Cu$_{2}$MgSiO$_{5}$ (C2/m) by r²SCAN+U → volumetric mass density 4.22 g/cm^3, energy relative to the most stable decomposition products 26 meV/atom
YInS3 (P21/m) by r2SCAN → volumetric mass density 3.58 g/cm^3, energy relative to the most stable decomposition products 52 meV/atom, cohesive energy (E$_{coh}$) 4.61 eV per atom
Ca$_{3}$Ta$_{4}$O$_{12}$ (Im$\bar{3}$m) by r2SCAN → volumetric mass density 6.91 g/cm^3, energy relative to the most stable decomposition products 100 meV/atom, cohesive energy (E$_{coh}$) 6.95 eV per atom, density of states at the Fermi level 0.18 per eV per atom
PdAg7 (Fm-3m) by r2SCAN → volumetric mass density 10.57 g/cm^3, energy relative to the most stable decomposition products 0 meV/atom, cohesive energy (E$_{coh}$) 3.06 eV per atom, density of states at the Fermi level 0.22 per eV per atom
La$_{2}$PtSi$_{2}$ (C2/m) by r2SCAN → volumetric mass density 7.55 g/cm^3, energy relative to the most stable decomposition products 70 meV/atom, cohesive energy (E$_{coh}$) 5.59 eV per atom, density of states at the Fermi level 0.59 per eV per atom
Au$_{2}$SnF$_{8}$ (P$\bar{1}$) by r²SCAN+rVV10 → volumetric mass density 7.05 g/cm^3, energy relative to the most stable decomposition products 23 meV/atom, cohesive energy (E$_{coh}$) 3.41 eV per atom
Ho$_{3}$Tl$_{4}$ (R$\bar{3}$) by r2SCAN → volumetric mass density 11.84 g/cm^3, energy relative to the most stable decomposition products 6 meV/atom, density of states at the Fermi level 0.64 per eV per atom
Mg$_{2}$HgCdS$_{4}$ (I$\bar{4}$2m) by r2SCAN → volumetric mass density 4.22 g/cm^3, energy relative to the most stable decomposition products 27 meV/atom, cohesive energy (E$_{coh}$) 3.17 eV per atom
ε1-Cu3Ge (Pmmn) by OFR2 → volumetric mass density 8.97 g/cm^3, density of states at the Fermi level 0.27 per eV per atom
Ti3PtC2 (P63/mmc) by r2SCAN → volumetric mass density 8.27 g/cm^3, energy relative to the most stable decomposition products 36 meV/atom, cohesive energy (E$_{coh}$) 6.79 eV per atom, density of states at the Fermi level 0.58 per eV per atom
TiVGaC (P$\bar{3}$m1) by r2SCAN → volumetric mass density 5.92 g/cm^3, energy relative to the most stable decomposition products 9 meV/atom, cohesive energy (E$_{coh}$) 5.66 eV per atom, density of states at the Fermi level 0.34 per eV per atom
Hg$_{2}$BeTe$_{3}$ (Cmc2$_{1}$) by r2SCAN → volumetric mass density 7.22 g/cm^3, energy relative to the most stable decomposition products 18 meV/atom, cohesive energy (E$_{coh}$) 2.19 eV per atom